DFT results

r²SCAN+rVV10 with HSE06 band edges gives BaMg2Bi2 (0001) [P-3m1] on K2PdCl4 (100) [P4/mmm] a valence offset (film less substrate) of 2.75 eV and a conduction offset (film less substrate) of 0.268 eV.

dielectric-dependent PBE0 gives a film of Al0.7Sn0.3ON0.43 on GaN (remark: a learned potential made the glass) a calculated insulator gap of 3.67 eV.

r²SCAN+rVV10 gives Au (100) [Fm-3m] covered by VP (10-10) [P6_3/mmc] a work of separation of 2.19 J/m², a shortest distance across of 2.35 Å and a contact potential of -0.214 eV.

a dielectric-dependent hybrid+SOC gives the β-Ga2O3/β-Al0.25Ga1.75O3 heterojunction, strained to β-Al0.25Ga1.75O3 (010) an electron barrier from the first layer into the second of 0.234 eV, a calculated first layer's gap of 5.11 eV and a calculated second layer's gap of 5.31 eV.

HSE06+SOC predicts that the In0.125Ga0.875As/In0.1875Al0.3125Ga0.5As0.875Sb0.125 heterojunction, strained to In0.25Al0.75As (001) has an electron barrier from the first layer into the second of 0.327 eV, a hole barrier from the first layer into the second of 0.0469 eV, a calculated first layer's gap of 0.903 eV and a calculated second layer's gap of 1.28 eV.

r²SCAN with HSE06 band edges predicts that the Si (111)–TiGe2 interface has an electron barrier of 0.333 eV and a hole barrier of 0.786 eV.

r²SCAN+rVV10 predicts that BaTiO3 (100) [Amm2] covered by MnPd (001) [P4/mmm] (remark: this method failed a lab check: work of separation) has a work of separation of 2.39 J/m².

DFT (r2SCAN) gives the AlP (001)–Y interface an interface energy of -2.26 J/m².

r²SCAN+rVV10 with HSE06 band edges gives Cu3VS4 (110) [P-43m] on WS2 (0001) [P6_3/mmc] a valence offset (film less substrate) of 0.630 eV and a conduction offset (film less substrate) of 1.13 eV.

r²SCAN+rVV10 with HSE06 band edges predicts that HfO2 (111) [Fm-3m] on HfS2 (0001) [P-3m1] has a valence offset (film less substrate) of -0.230 eV and a conduction offset (film less substrate) of 3.36 eV.

DFT (r2SCAN) predicts that a film of GaTaO4 on GaN (remark: a learned potential made the glass) has an insulator density of 5.92 g/cm³ and an insulator's optical permittivity of 3.50.

r²SCAN+rVV10 with HSE06 band edges gives F-43m GaAs(110) on P4mm BaTiO3(100), fit 4 a valence offset (film less substrate) of 2.38 eV and a conduction offset (film less substrate) of 0.400 eV.

r²SCAN+rVV10 predicts that ThP (100) [Fm-3m] covered by ThRh3 (100) [Pm-3m] has a work of separation of 4.31 J/m², a shortest distance across of 2.52 Å and a contact potential of 1.87 eV.

r²SCAN+rVV10 with HSE06 band edges predicts that KAs (001) [P2_12_12_1] on Na2S (110) [Fm-3m] has a valence offset (film less substrate) of 2.62 eV and a conduction offset (film less substrate) of 0.381 eV.

r²SCAN+rVV10 with HSE06 band edges gives I41/a BaWO4(001) on Pm-3m SrMnO3(100) a valence offset (film less substrate) of -0.871 eV and a conduction offset (film less substrate) of 3.39 eV.

r²SCAN+rVV10 with HSE06 band edges gives BaAgP (10-10) [P6_3/mmc] with an YSb (100) [Fm-3m] overlayer (remark: this method failed a lab check: a barrier's change between two metals on one substrate) an electron barrier of 0.808 eV and a hole barrier of -0.0732 eV.

r²SCAN+rVV10 gives TiSi2 (001) [Fddd] covered by FePt (101) [P4/mmm] a work of separation of 4.19 J/m², a shortest distance across of 2.44 Å and a contact potential of 1.29 eV.

r²SCAN+rVV10 gives Pnma LaInO3(100) on P21/c As2S3(010) a work of separation of 0.662 J/m², a shortest distance across of 1.80 Å and an interface dipole of -0.241 eV.

r²SCAN+rVV10 predicts that R-3m Y2C(0001) on I4/mcm Ta2Si(101) has a work of separation of 2.85 J/m², a shortest distance across of 2.88 Å and a contact potential of -0.0439 eV.

HSE06+SOC gives the In0.6875Ga0.3125As/In0.375Al0.625As0.875Sb0.125 heterojunction, strained to In0.5Al0.5As (001) an electron barrier from the first layer into the second of 0.766 eV, a hole barrier from the first layer into the second of 0.157 eV, a calculated first layer's gap of 0.479 eV and a calculated second layer's gap of 1.40 eV.

r²SCAN+rVV10 gives SnO2 (101) [P4_2/mnm] covered by MgBr2 (0001) [P-3m1], lattice match 4 a work of separation of 0.239 J/m², a shortest distance across of 3.05 Å and an interface dipole of -0.292 eV.

r²SCAN+rVV10 gives Ba2SnO4 (001) [I4/mmm] covered by Ag2BaGeS4 (001) [I-42m] a work of separation of 0.437 J/m², a shortest distance across of 2.24 Å and an interface dipole of 1.78 eV.

DFT (r2SCAN) gives Ga3MgNi4 (space group Im-3m) a volume of 12 Å³/atom.

r²SCAN+rVV10 with HSE06 band edges gives Fm-3m Au(110) on Pn-3m Ag2O(110), fit 2 (remark: this method failed a lab check: a barrier's change between two metals on one substrate) an electron barrier of 0.422 eV and a hole barrier of 0.609 eV.